{"formula": "the reaction Mo(cyclo[C(CHCH3)CHCHCHCHCH])(PhEt)* → Mo(PhEt)* + cyclo[C(CHCH3)CHCHCHCHCH]* on Mo(321)", "case": "PhEt: ethylbenzene", "xc": "harmonic transition-state theory on RPBE//rev-vdW-DF2", "remark": "only an estimate, as no saddle converged", "log10 of the reverse rate constant in s⁻¹ at 300 °C, per site at unit coverages": -9.0}
{"formula": "gas-phase ion-pair formation e⁻ + AsCl2(NEtMe) → AsCl2⁻ + NEtMe⁺ (rearranged) + e⁻", "xc": "r²SCAN-D4//ωB97X-D3(BJ)", "remark": "not checked against measurements; a ground state's spin is unsure", "0 K thermochemical threshold energy [eV]": 6.07}
{"formula": "cluster of 6 Ru atoms on a single layer of 1T-SnS2", "xc": "r²SCAN+rVV10", "remark": "this method missed its lab check; reactions weren't searched for, so a lower one may exist", "energy difference E(surface bonds broken) − E(lowest intact form) [eV]": -4.61}
{"formula": "amorphous Si28B24N54C8H10 cell representing SiBCN with 8 at.% H", "case": "one Ar atom, most stable site in a single supercell, center 3.02 Å from the nearest unperturbed host atom, shortest guest–host distance d(Ar–H) = 3.02 Å", "xc": "PBE0-D3(BJ) on r²SCAN+rVV10 geometries", "remark": "not checked against measurements; the glass is a bond-switching model", "gas insertion energy E_ins (w.r.t. the free gas, negative for binding) [eV]": -0.31}
{"formula": "amorphous In-Ga oxide (In:Ga = 1:5)", "case": "O atom (bonded to 4 Ga; 3.88 Å from the defect) at an O vacancy holding one H (charge +1; as H on metal; the missing O was bonded to 3 Ga; nearest metals Ga at 1.9 Å, Ga at 2.1 Å, Ga at 2.3 Å, In at 3.0 Å and Ga at 3.4 Å)", "xc": "r2SCAN meta-GGA", "remark": "such values missed their lab check; a learned potential made the glass; the sign means little, as η is near 1", "¹⁷O quadrupole coupling constant (C_Q) [MHz]": 2.26, "quadrupolar asymmetry parameter ηQ": 0.95}
{"formula": "OH-terminated amorphous Al2O3 (7.2 OH nm⁻²)", "case": "reaction O-H* + hexyne → O-(hexyne·H)* (hexyne = 3-hexyne), in-plane cell area 1.11 nm²", "xc": "optB88-vdW//r²SCAN+rVV10", "remark": "r2SCAN+rVV10 missed its lab check on barriers; a lower path may exist; one patch of a glass that a learned potential made; the slab has a lower form", "ΔE‡ relative to the separated reactants [eV]": 0.79}
{"formula": "quartz (silicon(IV) oxide)", "sg": "P3221", "case": "Al substitutional on Si paired with a F substitutional on O, charge -1, spin 1/2, about C1 symmetry, nucleus: O with 2 Si at 1.60 to 1.63 Å, 1.63 Å from the atom with the most spin", "xc": "PBEsol on HSE06 geometries", "remark": "this charge is never the stable one", "¹⁷O Fermi contact term [MHz]": -44.7, "oxygen-17 anisotropic hyperfine constant b, defined by A∥ = a + 2b [MHz]": -4.93, "¹⁷O quadrupolar coupling constant CQ [MHz]": -5.20, "Voronoi spin population of the atom [electrons]": 0.035}
{"formula": "wurtzite-phase Al0.67Sc0.33N(0001) capacitor with SrO-terminated SrMoO3(001) top and bottom electrodes shorted together", "case": "8 cation planes thick, ordered alloy with zigzag chains of the rarer cation, cubic perovskite SrMoO3 strained to fit the film, abrupt single-domain model, at the interface that the polarization points away from", "xc": "r²SCAN+rVV10", "remark": "not checked against measurements; an electrode reconstructed", "vertical distance between the outermost film cations and the electrode's surface plane [Å]": 2.84, "intralayer buckling of the electrode's 1st layer [Å]": 0.37, "Bader charge summed over the near half of the electrode, per interface area [e/nm²]": 2.38, "mean Bader charge on the outermost nitrogen atoms of the film [e]": -2.14, "z(outermost N) − z(outermost cations) in the film (z pointing outward) [Å]": 0.65}